First-principles data

With r²SCAN+rVV10, we obtain for a cubic NbRh₃ (100)/cubic TaN (100) junction an interfacial work of separation of 3.61 J/m^2, a minimum interfacial distance of 2.34 Å and a contact potential across the interface of 1.58 eV.
Calculations on Fm-3m PbTe(100) on R-3m RbLaSe2(10-14) with r²SCAN+rVV10 yield an interfacial work of separation of 0.680 J/m^2, a minimum interfacial distance of 3.00 Å and an interface dipole Δ of 1.05 eV.
Calculations on Tl₃In₅Se₈ in P422 with HSE06 with spin-orbit coupling where it matters, averaged at 300 K, over all directions yield an avg. mh* at the HSE06 level of 0.49 m0.
With r²SCAN+rVV10, we obtain for Fd-3m Ti2C(100) on Imma BaAg2(121) an interfacial work of separation of 1.57 J/m^2, a minimum interfacial distance of 2.68 Å and a contact potential across the interface of 1.16 eV.